{"compound": "Ba2CaAu", "space_group": "P4mm", "system": "Sr substituting for Ba (9-fold site), 1 in 16", "method": "WC", "density of states within about 0.4 eV of the Fermi level [states/eV per atom]": 0.923}
{"compound": "A15 Nb3Ge", "space_group": "Pm-3n", "system": "niobium-site antimony (Sb_Nb), 1 in 24", "method": "HSEsol", "density of states within about 0.4 eV of the Fermi level [states/eV per atom]": 0.624}
{"compound": "AgIr3La2Sb4", "space_group": "P-4m2", "system": "iridium-site indium (In_Ir) (4-fold site), 1 in 12", "method": "DFT-HSE06", "density of states within about 0.4 eV of the Fermi level [states/eV per atom]": 0.311}
{"compound": "rock salt YS", "method": "DFT-r2SCAN", "density of states within about 0.4 eV of the Fermi level [states/eV per atom]": 0.424}